Calculated properties

Within RPBE//r2SCAN+rVV10, the removal of one surface atom as SiF2(g) on Si(111), each top Si atom capped by one H, after adsorption of 2.6 HF nm⁻² (1.15 nm² slab cell) (remark: not checked against measurements; a rebuilt layer, which a real surface needn't reach; an upper bound) is found to have a removal energy (at the easiest site found, with any ligands taken from the surface) of 1.52 eV.